Computed values

[optB88-vdW//rev-vdW-DF2] reaction 2 Ir(acac)3(g) + 9 Al(N(CH3)2)3(g) → Ir2Al9(s) + 15 CH3NCH2(g) + 12 C2H4(g) + 12 HCN(g) + 12 CO(g) + 45/2 H2(g) + 6 CH4(g), acac: acetylacetonate (remark: this method missed its lab check, putting depositions too far uphill): ΔEel for the reaction = 61.13 eV, ΔG_rxn (200 °C, each gas at 1 bar) = 3.28 eV, ΔG_rxn (300 °C, each gas at 1 bar) = -6.91 eV, ΔG_rxn (400 °C, each gas at 1 bar) = -17.09 eV
[TASK on r2SCAN+rVV10 geometries] wurtzite-structured Al0.75Sc0.25N(0001) thin film with boron-terminated TiB2(0001) top and bottom electrodes shorted together, 8 cation layers thick, ordered alloy with zigzag minority-cation chains, AlB2-type TiB2 strained to match the film, abrupt interfaces, single domain (remark: the same calculation in HSE06 missed its lab check; the electrode is strained by up to 6.8%): n-type Schottky barrier with polarisation pointing away from the interface = 1.65 eV, n-type Schottky barrier with polarisation pointing towards the interface = 3.09 eV, EF − EV at the interface that the polarisation points away from = 3.30 eV, EF − EV at the interface that the polarisation points towards = 1.87 eV
[transition-state theory on optB88-vdW//r2SCAN+rVV10] amorphous SiO2 surface with an OH density of 4.1 nm⁻², reaction O-H* + Hf(NMe2)4 → O-Hf(NMe2)3* + HNMe2 (Hf(NMe2)4 = tetrakis(dimethylamido)hafnium) at a full inhibitor layer of trimethoxy(phenyl)silane (bound by SiPh(OMe)3 + H* → SiC8H11O2* + CH4O; 2.1 per nm²), less one molecule per cell,, 1.45 nm² slab cell, gas phase at 10 Pa (remark: not checked against measurements; one patch of a glass that a learned potential made; the reference layer relaxed to a lower form; the slab has a lower form; with estimated vibrations): Arrhenius activation energy for desorption of the gaseous product at 250 °C = 0.66 eV, 250 °C desorption rate constant of the gaseous product, as log10(k/s⁻¹) = 9.6
[DD-PBE0 on HSE06 geometries] sinoite (Si2N2O), Cu_Si, +1 charge state, S = 2, near-C1 symmetry: summed spin population Σρ(Cu) = 0.89 electrons, summed spin population Σρ(N) = 2.76 electrons, summed spin population Σρ(O) = 0.32 electrons, summed spin population Σρ(Si) = 0.03 electrons
[DD-r2SCAN] diamond cubic Si in Fd-3m, Mn_Si, total magnetic moment 3 μB for q = 0 and 4 μB for q = -1 (remark: may be a broken-symmetry spin state; such values missed their lab check): Franck–Condon shift dFC in charge state 0, from the geometry of charge state -1 = 0.10 eV, Huang–Rhys S of the final charge state 0 after a vertical transition at the geometry of charge state -1 = 5.1, accepting-mode phonon energy ħΩ for charge state 0, along the 0/-1 configuration coordinate = 19 meV, Franck–Condon shift dFC in charge state -1, from the geometry of charge state 0 = 0.10 eV, Huang–Rhys S of the final charge state -1 after a vertical transition at the geometry of charge state 0 = 5.2, accepting-mode phonon energy ħΩ for charge state -1, along the 0/-1 configuration coordinate = 19 meV
[r2SCAN+rVV10//rev-vdW-DF2] BO_ads → B_ads + O_ads on CoSi2(111), Si-terminated (remark: the same calculation in rev-vdW-DF2 missed its lab check; only an estimate, as no saddle converged): activation energy from the adsorbed reactant = 1.77 eV
[PBE0-D3(BJ)//ωB97X-D3(BJ)] gaseous Hf(NMe2)3(OiPr), name: tris(dimethylamido)(isopropoxo)hafnium (remark: not checked against measurements): first vertical ionization energy = 7.28 eV, adiabatic IP = 6.76 eV
[DFT (LDA)] t-phase (P42/nmc) ZrO2 with La and Ce dopants on 12.5% and 6.25% of the cation sites and compensating vacancies on 3.12% of the O sublattice, 0 GPa, Zr26La4Ce2O62 quasirandom supercell, single configuration (remark: the same calculation in r2SCAN+rVV10 missed its lab check; the tetragonal cell is distorted, and is tetragonal only on average): one third of the trace of the static dielectric tensor at fixed strain = 35.5, smallest principal static relative permittivity, strain-clamped = 28.4, intermediate principal component of the static permittivity tensor (clamped) = 29.5, largest principal static εr at constant strain = 48.6